| Compound | Symmetry | Functional | Remark | Result |
|---|---|---|---|---|
| WMoSi2 | P4mm | r2SCAN meta-GGA | - | cell length a 3.174 Å; lattice constant c 5.541 Å; crystallographic density Dx 9.996 g/cc; average nearest-neighbor distance ⟨dNN⟩ 2.570 Å |
| layered perovskite MnRb2F4 | - | DFT (PBEsol) | not the ground state | magnetic moment 0.71 Bohr magnetons per atom |